DFT results

Q: What does GGA-PBEsol give for Zr3V3C4 in P3m1?
A: The formation energy is -0.5 eV per atom.

Q: What does LDA give for ScGaN2 in Cm?
A: The formation energy is -1.3 eV per atom.

Q: What does GGA-PBEsol give for ZrTiWC in P-6m2?
A: The formation energy is -0.2 eV per atom.

Q: What does GGA-PBE give for ScGe2SbTe5 in P3m1 (remark: doubtful: it includes the strain energy of another functional's geometry)?
A: The formation energy is -0.4 eV per atom.

Task: estimate the WC result for RbO in Fm-3m.
Answer: formation energy -0.6 eV per atom
In experiments on Rb2O2 (Immm), the formation enthalpy is -472 kJ/mol (298 K).

Q: What does PET-OMat-S (machine-learned potential) give for GdIr3 in R-3m?
A: The formation energy is -0.6 eV per atom.

Task: estimate the SevenNet-l3i5 (machine-learned potential) result for GaB3N3P in Pmm2 (remark: doubtful: it includes the strain energy of another functional's geometry).
Answer: formation energy -0.4 eV per atom

Q: What does GGA-PBE give for VPtSi in F-43m?
A: The formation energy is -0.5 eV per atom.

Q: What does optB88-vdW give for β-V2N in P-31m (remark: doubtful: it includes the strain energy of another functional's geometry)?
A: The formation energy is -1.1 eV per atom.
Experiment gives V2N (P-31m) a formation enthalpy of -264.5 kJ/mol, or -0.9138 eV/atom (298 K).

Q: What does GGA-PBEsol give for In3AsSb2 in P3m1?
A: The formation energy is -0.1 eV per atom.

Task: estimate the GGA-PBEsol result for Pb2SnTaO6 in P4/mmm.
Answer: formation energy -1.8 eV per atom

Q: What does LDA give for Cd6S2Se3Te in P3m1?
A: The formation energy is -0.5 eV per atom.

Q: What does GGA-PBE give for BaSrTi2O6 in Amm2?
A: The formation energy is -3.1 eV per atom.

Task: estimate the GGA-PBE result for Hf5V4Fe11 in I4/m.
Answer: formation energy -0.1 eV per atom

Q: What does GGA-PBE give for CsRbPb2I6 in P4/mmm (remark: doubtful: it includes the strain energy of another functional's geometry)?
A: The formation energy is -1.1 eV per atom.

Q: What does GGA-PBE give for Hf2Ni2GeSi3 in Pm?
A: The formation energy is -0.4 eV per atom.

Task: estimate the PBE+U result for Y2CoTiO6 in P21/c.
Answer: formation energy -3.3 eV per atom

Task: estimate the PET-MAD-S 1.6 (machine-learned potential) result for GaAlAs2 in P3m1.
Answer: formation energy -0.5 eV per atom

Q: What does GGA-PBE give for TaSTe in F-43m?
A: The formation energy is -0.7 eV per atom.

Task: estimate the LDA result for CdSnS2 in P4mm.
Answer: formation energy -0.3 eV per atom

Q: What does LDA give for WMo3N2 in C2/m?
A: The formation energy is -0.5 eV per atom.

Q: What does GGA-PBEsol give for Pt9Al2Ge in P-3m1?
A: The formation energy is -0.6 eV per atom.

Task: estimate the r²SCAN result for NaBaNbBiO6 in F-43m.
Answer: formation energy -2.3 eV per atom

Task: estimate the r²SCAN result for CoNiCu in P3m1 (remark: doubtful: it includes the strain energy of another functional's geometry).
Answer: formation energy 0.1 eV per atom

Task: estimate the optB88-vdW result for SnGe2Sb2Te6 in R3m.
Answer: formation energy -0.1 eV per atom

Q: What does PET-OMat-S (machine-learned potential) give for C14 Be2V?
A: The formation energy is -0.2 eV per atom.

Q: What does PET-OMat-S (machine-learned potential) give for Ge7Sn in P3m1?
A: The formation energy is 0.0 eV per atom.

Task: estimate the GGA-PBE result for rock-salt ZnO.
Answer: formation energy -1.3 eV per atom
As measured, ZnO (wurtzite, P63mc) has a formation enthalpy of -350.5 kJ/mol (298.15 K).

Task: estimate the LAK result for Ge13C3 in Cm (remark: doubtful: it includes the strain energy of another functional's geometry).
Answer: formation energy 0.5 eV per atom

Q: What does GGA-PBEsol give for orthorhombic NiGe?
A: The formation energy is -0.4 eV per atom.

Task: estimate the GGA-PBEsol result for SrHF in F-43m.
Answer: formation energy -2.3 eV per atom

Q: What does rev-vdW-DF2 give for Cr3MoAs4 in P2/m (remark: doubtful: it includes the strain energy of another functional's geometry)?
A: The formation energy is -0.1 eV per atom.